Calculated properties

1. Co2B (space group I4/mcm, tetragonal), Al substitutional on B (Al_B), 1 in 8: r2SCAN+rVV10 energy of substitution 1.71 eV
2. B2 CoFe, Si substitutional on Fe (Si_Fe), 1 in 16: DFT (r2SCAN) energy of substitution -0.61 eV
3. Cd6S5Se (space group P-4m2, tetragonal), Hg substitutional on Cd (Hg_Cd) (site 1 of 3), 1 in 12: DFT (LDA) (remark: doubtful: it includes the strain energy of another functional's geometry) energy of substitution 0.65 eV
4. CaCu2As2 (space group P-3m1), Ge substituting for As, 1 in 18: PET-MAD-S 1.6 (machine-learned potential) energy of substitution 0.95 eV